PBEsol predicts that Te-site Ir in alpha-tellurium dioxide (6.25% Ir substitution) has a net spin magnetization integrated over the cell of 1 Bohr magnetons and a max. atomic spin moment ms of 0.468 Bohr magnetons.
MS0 predicts that Ir-site Ru in IrBaNaH6 (space group F-43m) (on 1 of 4 sublattice sites) has a net spin magnetization integrated over the cell of 1 Bohr magnetons and a max. atomic spin moment ms of 0.924 Bohr magnetons.
r2SCAN predicts that vanadium-site Co in tetragonal zircon bismuth vanadate (space group I41/amd) (on 1 of 6 sublattice sites) has a net spin magnetization integrated over the cell of 4 Bohr magnetons and a max. atomic spin moment ms of 2.566 Bohr magnetons.
r2SCAN gives S substituting for Se in Sr2Mn2OSe2F2 (space group I4/mmm) (1 in 8) a net spin magnetization integrated over the cell of 0.000 Bohr magnetons and a max. atomic spin moment ms of 4.137 Bohr magnetons.
r2SCAN+rVV10 gives W substituting for Co in Mn2CoAl (space group F-43m) (25% W) (remark: doubtful) a net spin magnetization integrated over the cell of 29 Bohr magnetons and a max. atomic spin moment ms of 3.693 Bohr magnetons.
r2SCAN+D3(BJ) gives S-site I (site 7 of 8) in Sn3TiS8 (space group P3m1) (on 1 of 24 sublattice sites) (remark: doubtful: the moment doesn't fit the electron count, so bands are partly filled on this k-mesh) a net spin magnetization integrated over the cell of 0.625 Bohr magnetons and a max. atomic spin moment ms of 0.098 Bohr magnetons.
r2SCAN predicts that a neutral S vacancy defect (site 7 of 7) in ordered HfSnS3.5Se0.5 (space group Pm) (supercell of 24 atoms) (remark: doubtful) has a net spin magnetization integrated over the cell of 0.222 Bohr magnetons and a max. atomic spin moment ms of 0.040 Bohr magnetons.
LDA gives Se-site As (4-fold site) in lanthanum(III) selenide (La2Se3) (space group P21/m) (on 1 of 24 sublattice sites) a net spin magnetization integrated over the cell of 1 Bohr magnetons and a max. atomic spin moment ms of 0.502 Bohr magnetons.
AM05 gives a neutral Cs vacancy defect (next to 6 F) in Cs4HF3 (space group Pm-3m) (supercell of 32 atoms) (remark: doubtful: the run may have ended in a false, metastable or unconverged electronic or spin state) a net spin magnetization integrated over the cell of 0.037 Bohr magnetons and a max. atomic spin moment ms of 0.003 Bohr magnetons.
r2SCAN+rVV10 predicts that Se substituting for Ge in hexagonal GeSb4Te7 (space group P-3m1) (1 in 4) (remark: doubtful) has a net spin magnetization integrated over the cell of 0.222 Bohr magnetons and a max. atomic spin moment ms of 0.091 Bohr magnetons.
revPBE0 gives Sb substituting for Mg in MgLaCuP2 (space group P3m1) (1 in 6) (remark: doubtful) a net spin magnetization integrated over the cell of 0.500 Bohr magnetons and a max. atomic spin moment ms of 0.036 Bohr magnetons.
PBEsol predicts that P substituting for O (5-fold site) in orthorhombic CaTiO3 (space group Pnma) (1 in 24) has a net spin magnetization integrated over the cell of 1 Bohr magnetons and a max. atomic spin moment ms of 0.381 Bohr magnetons.
LDA+U predicts that Br-site Te in MnFrBr3 (space group P63/mmc) (on 1 of 18 sublattice sites) (remark: not the ground state) has a net spin magnetization integrated over the cell of 29 Bohr magnetons and a max. atomic spin moment ms of 4.566 Bohr magnetons.
r2SCAN predicts that Ac-site Ce in IrAcH6 (space group R-3m) (on 1 of 4 sublattice sites) has a net spin magnetization integrated over the cell of 1 Bohr magnetons and a max. atomic spin moment ms of 0.989 Bohr magnetons.
HSE06 predicts that a neutral Pt vacancy defect (site 1 of 5) in Pt14FeTa (space group P4/mmm) (supercell of 32 atoms) has a net spin magnetization integrated over the cell of 15.3 Bohr magnetons and a max. atomic spin moment ms of 3.850 Bohr magnetons.
r2SCAN gives N substituting for O (site 1 of 4) in Cu4Ga3AlO8 (space group P-3m1) (12.5% N) a net spin magnetization integrated over the cell of 1 Bohr magnetons and a max. atomic spin moment ms of 0.529 Bohr magnetons.